Relaxed structures from a DFT study of the reaction NMe2* → NMe* + CH3* (ligand's decomposition on a metal; following HNMe2 → NMe2* + H) on bare W(110)

They can include metastable forms and reference structures, such as a clean host or a free molecule. Learned potentials proposed many of the starting structures, and made any amorphous part.

A slab (C2H6NW64), relaxed in r2SCAN+rVV10 with the first 32 atoms held:
73
Lattice="10.9511 0 0 -3.6504 10.3248 0 0 0 22.5" pbc="T T F"
W 0.913 1.291 6
W 3.65 1.291 6
W 6.388 1.291 6
W 9.126 1.291 6
W 0 3.872 6
W 2.738 3.872 6
W 5.476 3.872 6
W 8.213 3.872 6
W -0.913 6.453 6
W 1.825 6.453 6
W 4.563 6.453 6
W 7.301 6.453 6
W -1.825 9.034 6
W 0.913 9.034 6
W 3.65 9.034 6
W 6.388 9.034 6
W 0 0 8.235
W 2.738 0 8.235
W 5.476 0 8.235
W 8.213 0 8.235
W -0.913 2.581 8.235
W 1.825 2.581 8.235
W 4.563 2.581 8.235
W 7.301 2.581 8.235
W -1.825 5.162 8.235
W 0.913 5.162 8.235
W 3.65 5.162 8.235
W 6.388 5.162 8.235
W -2.738 7.744 8.235
W 0 7.744 8.235
W 2.738 7.744 8.235
W 5.476 7.744 8.235
W 0.916 1.284 10.485
W 3.649 1.282 10.492
W 6.387 1.292 10.484
W 9.13 1.292 10.47
W 0 3.876 10.468
W 2.75 3.867 10.496
W 5.484 3.872 10.475
W 8.215 3.876 10.479
W 1.826 6.449 10.472
W 4.57 6.448 10.483
W -0.91 6.451 10.477
W 7.311 6.453 10.47
W -1.823 9.019 10.462
W 0.907 9.03 10.482
W 3.651 9.031 10.47
W 6.389 9.032 10.48
W 7.335 2.536 12.637
W -0.901 2.574 12.641
W 9.115 5.149 12.639
W 0.921 5.158 12.638
W -2.72 7.742 12.628
W 2.752 7.732 12.641
W 5.484 7.746 12.627
W 0.008 7.765 12.638
W 1.903 10.288 12.638
W 4.576 10.321 12.646
W 7.302 10.318 12.628
W 2.764 0.018 12.695
W 1.775 2.615 12.668
W 4.596 2.557 12.732
W 6.394 5.125 12.662
W 3.632 5.183 12.66
N 3.075 1.655 13.958
C 4.897 4.372 14.376
H 4.912 3.339 14.801
H 5.848 4.812 14.777
H 4.087 4.91 14.917
C 3.036 1.601 15.422
H 2.132 1.084 15.754
H 3.908 1.067 15.812
H 3.02 2.611 15.845

A slab (C2H6NW64), relaxed in r2SCAN+rVV10 with the first 32 atoms held:
73
Lattice="10.9511 0 0 -3.6504 10.3248 0 0 0 22.5" pbc="T T F"
W 0.913 1.291 6
W 3.65 1.291 6
W 6.388 1.291 6
W 9.126 1.291 6
W 0 3.872 6
W 2.738 3.872 6
W 5.476 3.872 6
W 8.213 3.872 6
W -0.913 6.453 6
W 1.825 6.453 6
W 4.563 6.453 6
W 7.301 6.453 6
W -1.825 9.034 6
W 0.913 9.034 6
W 3.65 9.034 6
W 6.388 9.034 6
W 0 0 8.235
W 2.738 0 8.235
W 5.476 0 8.235
W 8.213 0 8.235
W -0.913 2.581 8.235
W 1.825 2.581 8.235
W 4.563 2.581 8.235
W 7.301 2.581 8.235
W -1.825 5.162 8.235
W 0.913 5.162 8.235
W 3.65 5.162 8.235
W 6.388 5.162 8.235
W -2.738 7.744 8.235
W 0 7.744 8.235
W 2.738 7.744 8.235
W 5.476 7.744 8.235
W 0.905 1.291 10.475
W 3.638 1.296 10.496
W 6.388 1.286 10.468
W 9.124 1.286 10.479
W 0.002 3.87 10.484
W 2.739 3.88 10.492
W 5.473 3.878 10.484
W 8.209 3.87 10.47
W -0.913 6.456 10.47
W 1.831 6.457 10.482
W 4.561 6.469 10.462
W 7.3 6.455 10.48
W -1.832 9.039 10.483
W 0.912 9.038 10.472
W 3.647 9.036 10.478
W 6.378 9.034 10.471
W 5.467 0.004 12.638
W 8.224 0.014 12.639
W 7.29 2.589 12.641
W 10.004 2.627 12.637
W 0.834 5.199 12.638
W 6.387 5.169 12.628
W 9.113 5.167 12.646
W 2.729 7.723 12.639
W 5.457 7.745 12.628
W 8.205 7.741 12.627
W -0.014 7.756 12.64
W -0.005 0.037 12.662
W 4.614 2.548 12.668
W 1.792 2.605 12.732
W 3.625 5.144 12.695
W -0.895 10.305 12.661
N 3.313 3.507 13.957
C 1.492 0.79 14.377
H 0.54 0.352 14.779
H 1.479 1.823 14.801
H 2.301 0.25 14.918
C 3.353 3.561 15.421
H 3.374 2.552 15.843
H 2.479 4.091 15.812
H 4.255 4.082 15.753

A slab (C2H6NW64), relaxed in r2SCAN+rVV10 with the first 32 atoms held:
73
Lattice="10.9511 0 0 -3.6504 10.3248 0 0 0 22.5" pbc="T T F"
W 0.913 1.291 6
W 3.65 1.291 6
W 6.388 1.291 6
W 9.126 1.291 6
W 0 3.872 6
W 2.738 3.872 6
W 5.476 3.872 6
W 8.213 3.872 6
W -0.913 6.453 6
W 1.825 6.453 6
W 4.563 6.453 6
W 7.301 6.453 6
W -1.825 9.034 6
W 0.913 9.034 6
W 3.65 9.034 6
W 6.388 9.034 6
W 0 0 8.235
W 2.738 0 8.235
W 5.476 0 8.235
W 8.213 0 8.235
W -0.913 2.581 8.235
W 1.825 2.581 8.235
W 4.563 2.581 8.235
W 7.301 2.581 8.235
W -1.825 5.162 8.235
W 0.913 5.162 8.235
W 3.65 5.162 8.235
W 6.388 5.162 8.235
W -2.738 7.744 8.235
W 0 7.744 8.235
W 2.738 7.744 8.235
W 5.476 7.744 8.235
W 0.917 1.284 10.486
W 3.653 1.288 10.511
W 6.391 1.295 10.487
W 9.126 1.291 10.476
W -0.004 3.874 10.465
W 2.744 3.868 10.479
W 5.491 3.873 10.465
W 8.215 3.869 10.481
W -0.914 6.441 10.465
W 4.569 6.45 10.473
W 1.82 6.451 10.471
W 7.303 6.456 10.481
W -1.816 9.025 10.476
W 0.905 9.035 10.491
W 3.653 9.035 10.475
W 6.393 9.036 10.475
W -0.912 2.577 12.632
W 7.282 2.564 12.646
W 6.397 5.136 12.634
W -1.814 5.17 12.635
W 0.929 5.178 12.633
W 3.658 5.167 12.624
W 2.788 7.706 12.628
W 5.494 7.734 12.641
W -2.729 7.757 12.629
W -3.646 10.32 12.633
W 4.562 10.31 12.647
W 1.768 2.617 12.664
W 4.561 2.572 12.695
W 0.029 7.757 12.669
W 1.9 10.25 12.676
W 2.736 0.006 12.751
N 3.105 1.779 13.956
C 0.317 9.354 14.406
H 0.385 8.274 14.72
H 1.303 9.785 14.75
H -0.42 9.77 15.108
C 3.123 1.899 15.415
H 3.083 2.954 15.698
H 4.037 1.47 15.836
H 2.254 1.395 15.852

A slab (C2H6NW64), relaxed in r2SCAN+rVV10 with the first 32 atoms held:
73
Lattice="10.9511 0 0 -3.6504 10.3248 0 0 0 22.5" pbc="T T F"
W 0.913 1.291 6
W 3.65 1.291 6
W 6.388 1.291 6
W 9.126 1.291 6
W 0 3.872 6
W 2.738 3.872 6
W 5.476 3.872 6
W 8.213 3.872 6
W -0.913 6.453 6
W 1.825 6.453 6
W 4.563 6.453 6
W 7.301 6.453 6
W -1.825 9.034 6
W 0.913 9.034 6
W 3.65 9.034 6
W 6.388 9.034 6
W 0 0 8.235
W 2.738 0 8.235
W 5.476 0 8.235
W 8.213 0 8.235
W -0.913 2.581 8.235
W 1.825 2.581 8.235
W 4.563 2.581 8.235
W 7.301 2.581 8.235
W -1.825 5.162 8.235
W 0.913 5.162 8.235
W 3.65 5.162 8.235
W 6.388 5.162 8.235
W -2.738 7.744 8.235
W 0 7.744 8.235
W 2.738 7.744 8.235
W 5.476 7.744 8.235
W 0.909 1.286 10.488
W 3.652 1.29 10.493
W 6.384 1.296 10.486
W 9.117 1.287 10.469
W 0.002 3.87 10.482
W 2.741 3.877 10.487
W 5.472 3.883 10.458
W 8.213 3.869 10.479
W -0.91 6.454 10.479
W 1.826 6.463 10.469
W 4.561 6.455 10.481
W 7.3 6.454 10.475
W -1.837 9.033 10.459
W 0.906 9.036 10.486
W 3.649 9.035 10.475
W 6.386 9.035 10.482
W 0.021 0.001 12.64
W 8.209 0.018 12.637
W 7.317 2.594 12.63
W 3.657 5.142 12.64
W 6.366 5.159 12.636
W 9.066 5.205 12.63
W -0.006 7.724 12.629
W 2.719 7.74 12.636
W -2.741 7.768 12.637
W 5.466 7.751 12.643
W 2.725 0.009 12.693
W 1.78 2.612 12.66
W 4.55 2.589 12.691
W 10.03 2.6 12.677
W 0.892 5.163 12.677
W 1.859 10.297 12.676
N 4.154 0.936 13.937
C 0.589 3.453 14.384
H -0.41 3.078 14.748
H 0.611 4.52 14.749
H 1.326 2.93 15.021
C 4.136 0.951 15.404
H 5.106 1.28 15.787
H 3.368 1.636 15.775
H 0.277 10.275 15.791
